DFT results

Within r²SCAN, silver(I) sulfate [I-42m] is found to have a highest polar longitudinal frequency of 1125 cm-1.